Simulation summary

Formula & Symmetry & Theory & Result \\
\hline
Li2MnSb & Fm-3m & DFT-PBE & largest local moment 4.02 μ_B; μ0M 0.75 T; unsigned degree of spin polarisation at EF 81 %; magnetic energy difference ΔE = E_other − EFM (lowest-energy other order) 11 meV per magnetic atom \\
RbSnIBr2 & Pnma, orthorhombic & r2SCAN+rVV10 & crystallographic density Dx 4.26 g/cc; formation energy ΔEcp relative to the most competing phases 26 meV per atom; cohesive energy (E_coh) 2.95 eV atom⁻¹ \\
NiFeOF3 & C2/m, monoclinic & r2SCAN+rVV10 & largest local moment 3.81 μ_B; μ0M 0.53 T; magnetic energy difference ΔE = E_other − EFM (lowest-energy other order) -105.2 meV per magnetic atom \\
Sr2AsF & P3m1 & DFT (r2SCAN) & formation energy per atom -2.26 eV atom⁻¹ \\